DFT-r2SCAN run on GeN₂V₃ in P6₃/mmc, #194 (remark: doubtful: a missing or small moment may come from starting with too little spin, or none) finished: formation energy from the elements = -0.9 eV per atom
rMS-RPBEl run on Ag₂Al₃ in P3̄m1, #164 finished: mean density of states in a window of roughly ±0.2 eV centred on E_F = 0.304 states/eV per atom
DFT-HSE06 run on AlAs₄In₅Sb₂ in Pmm2, #25 finished: theoretical E_gap = 0.3 eV
DFT-PBEsol run on Cd₃Mg₂S₄Se in Imm2, #44, cell parameters taken from Mg₂Zn₃S₄Se finished: harmonic mean of the directional hole effective masses = 0.442 m0
MACE-MPA-0 (machine-learned potential) run on KNbO₆Sc₂ in R3, #146 finished: softest optical mode frequency at q = 0 (negative if unstable) = 121.0 cm-1
r2SCAN+rVV10 run on Al₂C₂Cr₃Hf in P3m1, #156 finished: volume = 12 Å³ per atom
DFT-PBEsol run on AlHf₂Ni₄Zn in P3̄m1, #164 finished: softest optical mode frequency at q = 0 (negative if unstable) = 94.82 cm-1
TM run on N₂NbTa in Pmma, #51 finished: mean density of states in a window of roughly ±0.2 eV centred on E_F = 0.182 states/eV per atom
DFT-PBEsol run on Co₄Mg₃V in R3̄m, #166 finished: formation energy from the elements = 0.1 eV per atom
rev-vdW-DF2 run on HNiTe₂ in Pmn2₁, #31 (remark: doubtful: two programs disagree under rev-vdW-DF2) finished: volume = 20 Å³ per atom
DD-r2SCANH run on BrCl₃Fr₃K in Amm2, #38 finished: theoretical lowest direct band-gap energy E_dir = 7.174 eV, median ħω of optical transitions = 13.60 eV
DFT (LDA) run on NiP₂U in P4/nmm, #129, under biaxial strain of +1.5% in the (001) plane, other dimensions fixed finished: magnetic moment = 0.3 Bohr magnetons per atom